DFT results

Ru2MnBa3O9 (P-3m1); r2SCAN+U; volume per atom: 13.4 Å³ per atom
CuK4O4 (C2/m); r2SCAN; volume per atom: 17.7 Å³ per atom